According to mBEEF, a (110) slab of tetragonal Ti₃Fe₂Ga (#123) (8.2 Å slab) has a work function of 4.46 eV.